{"formula": "Ag2Zn2AlGaTe6", "sg": "P1", "xc": "r2SCAN+D4+SOC", "remark": "doubtful: it includes the strain energy of another functional's geometry", "energy of mixing from AgZnGaTe3 and AgZnAlTe3 in the Cm structure [meV/atom]": 0.285}